DFT results

HfTiGe2O8 (space group Imm2), neutral O vacancy (site 2 of 4), 24-atom cell, from the pure elements by MACE-MPA-0 (machine-learned potential) → formation energy 3.87 eV
ZnHg2Cd5S8 (space group Cm), neutral cadmium vacancy (V_Cd) (site 3 of 5), relative to the pure elements, supercell of 48 atoms by DFT (LDA) (remark: doubtful: it includes the strain energy of another functional's geometry) → formation energy 4.26 eV
AlCu2Ni6Ca3 (space group C2/m), neutral copper vacancy (V_Cu), relative to the pure elements, supercell of 36 atoms by DFT (LDA) (remark: doubtful: it includes the strain energy of another functional's geometry) → formation energy 1.40 eV
Sr6ZnIn (space group C2/m), neutral H interstitial, 32-atom cell, from the pure elements by PET-OMat-S (machine-learned potential) → formation energy -0.69 eV